compound & case & functional & remark & binding energy to the surface (negative if bound) [eV] \\
\hline
InCp adsorbed on amorphous InGaZnO4 with 6.9 OH per nm² & adsorbed without dissociation, 0.86/nm² & HSE06-D3//r²SCAN+rVV10 & not checked against measurements; partly dissociated, with a bond stretched by over 18%; one small patch, and a learned potential made the glass; the surface is metastable, as it has a lower form & -0.92 \\